DFT results

We ran HISS+SOC on a thin (001)-oriented layer of SrNi2In2 (about 10 Å thick (on the ordered crystal's own axes), with Sn for the outermost In) (remark: doubtful) and found that its density of states within about 0.2 eV of the Fermi level is 0.483 states/eV per atom. We ran DFT (LDA) on CaMgAuAl (C2/m, no. 12) and found that its density of states within about 0.2 eV of the Fermi level is 0.459 states/eV per atom. When Y3CoTe (P21/m, no. 11) is calculated with vdW-DF2, the density of states within about 0.2 eV of the Fermi level is 0.800 states/eV per atom. When Sc2HfIr2 (P-3m1, no. 164) is calculated with optB88-vdW, the density of states within about 0.2 eV of the Fermi level is 0.585 states/eV per atom. When L12 TaRh3 is calculated with N12-SX, the density of states within about 0.2 eV of the Fermi level is 0.284 states/eV per atom and the mean Fermi velocity is 7.772 10⁵ m/s. When the (101) surface of RhCo4 (I4/mmm) (10.1 Å film) is calculated with DFT (LDA), the density of states within about 0.2 eV of the Fermi level is 1.510 states/eV per atom, the spin polarisation near the Fermi level is -38.33 % and the largest spin moment on one atom is 1.840 μB. We ran DFT (LDA) on a (10-10) slab of Hf3IrAu2Al3 (P-62m, no. 189) (17.3 Å film) and found that its density of states within about 0.2 eV of the Fermi level is 0.545 states/eV per atom. We ran DFT-r2SCAN on a (001) slab of Sr3Ca4 (I4/mmm, no. 139) (15.1 Å film) and found that its density of states within about 0.2 eV of the Fermi level is 1.553 states/eV per atom. We ran r2SCAN+D3(BJ) on an atomically thin sheet of TaSe3 (P21/m, no. 11) (2 layers) and found that its density of states within about 0.2 eV of the Fermi level is 0.131 states/eV per atom. We ran r2SCAN+rVV10 on a (100) slab of VRuNiGa (I-4m2, no. 119) (7.6 Å film) and found that its density of states within about 0.2 eV of the Fermi level is 0.724 states/eV per atom. We ran mBEEF on a (100) slab of LaPdCuSn2 (P21/m, no. 11) (9.1 Å film) and found that its density of states within about 0.2 eV of the Fermi level is 0.610 states/eV per atom. We ran BLYP on a (110) film of TiRh8 (about 11 Å thick ({100} on the underlying cubic axes), with Pd for the outermost Rh) and found that its density of states within about 0.2 eV of the Fermi level is 1.092 states/eV per atom. We ran DFT-r2SCAN on a (11-20) film of Mg2YAs2 (about 11 Å thick (on the ordered crystal's own axes), with In for the outermost Mg) and found that its density of states within about 0.2 eV of the Fermi level is 0.313 states/eV per atom. We ran DFT-HSE06 on a (10-10) slab of Hf3Zr3AuSb2 (P-62m, no. 189) (20.0 Å film) and found that its density of states within about 0.2 eV of the Fermi level is 0.665 states/eV per atom. We ran r2SCAN+SOC on the (10-10) surface of TaZn3 (P63/mmc) (11.9 Å film) and found that its density of states within about 0.2 eV of the Fermi level is 0.417 states/eV per atom. We ran DFT-r2SCAN on a (11-20) slab of PbMn2O6 (P-31m, no. 162) (7.4 Å film) (remark: not the ground state) and found that its density of states within about 0.2 eV of the Fermi level is 0.163 states/eV per atom, its spin polarisation near the Fermi level is 99.58 % and its largest spin moment on one atom is 2.566 μB. When a (001) film of Ca4LaSe5 (about 15 Å thick ({100} on the underlying cubic axes), with Sr for the outermost Ca) is calculated with DFT-r2SCAN, the density of states within about 0.2 eV of the Fermi level is 0.152 states/eV per atom. We ran DFT-PBEsol on the (100) surface of SrRuAgP (P4/nmm) (6.0 Å film) and found that its density of states within about 0.2 eV of the Fermi level is 0.564 states/eV per atom. We ran mBEEF on a (11-20) slab of Ge5Si4C (R3m, no. 160) (5.7 Å film) and found that its density of states within about 0.2 eV of the Fermi level is 0.224 states/eV per atom. When a (110) slab of V2Ir3Al (P4/mmm, no. 123) (5.9 Å film) is calculated with DFT-PBEsol, the density of states within about 0.2 eV of the Fermi level is 0.959 states/eV per atom. We ran SOGGA on GdCuGe (P63/mmc, no. 194) and found that its density of states within about 0.2 eV of the Fermi level is 0.290 states/eV per atom, its spin polarisation near the Fermi level is 52.19 % and its largest spin moment on one atom is 6.813 μB. We ran DFT-r2SCAN on a (110) slab of Ge2C (I41/amd, no. 141) (11.0 Å film) and found that its density of states within about 0.2 eV of the Fermi level is 0.254 states/eV per atom. We ran r2SCAN-L on V2Mo2Al3 (R-3m, no. 166) and found that its density of states within about 0.2 eV of the Fermi level is 0.781 states/eV per atom. When a (010) slab of W2NiB2 (Immm, no. 71) (6.8 Å film) is calculated with HSE12s (remark: doubtful), the density of states within about 0.2 eV of the Fermi level is 0.216 states/eV per atom. When Au6In2Sn (C2/m, no. 12) is calculated with WC, the density of states within about 0.2 eV of the Fermi level is 0.313 states/eV per atom. We ran BEEF-vdW on PtNi3 (R-3m, no. 166) and found that its density of states within about 0.2 eV of the Fermi level is 1.567 states/eV per atom, its mean Fermi velocity is 2.684 10⁵ m/s, its spin polarisation near the Fermi level is -77.65 % and its largest spin moment on one atom is 0.723 μB. When Hf2Ni (I4/mcm, no. 140) is calculated with DFT-HSE06, the density of states within about 0.2 eV of the Fermi level is 0.487 states/eV per atom. When a (010) slab of PtAg (Pmmn, no. 59) (11.8 Å film) is calculated with rMS-RPBEl (remark: doubtful: the cells may differ in a second way, such as a distortion that only some of them made, so their differences needn't come from the stated change), the density of states within about 0.2 eV of the Fermi level is 0.565 states/eV per atom. When a (001) slab of GeTe2 (C2/c, no. 15) (20.1 Å film) is calculated with DFT-PBEsol, the density of states within about 0.2 eV of the Fermi level is 0.197 states/eV per atom. When MgRuGa (I4mm) is calculated with DFT-r2SCAN, the density of states within about 0.2 eV of the Fermi level is 0.425 states/eV per atom and the mean Fermi velocity is 4.606 10⁵ m/s. When a (010) slab of Au3Ag2CuIn2 (Cm, no. 8) (7.5 Å film) is calculated with DFT-HSE06, the density of states within about 0.2 eV of the Fermi level is 0.239 states/eV per atom. We ran DFT (LDA) on a (001) slab of Ti2AlO5 (Cmcm, no. 63) (4.8 Å film) and found that its density of states within about 0.2 eV of the Fermi level is 0.624 states/eV per atom.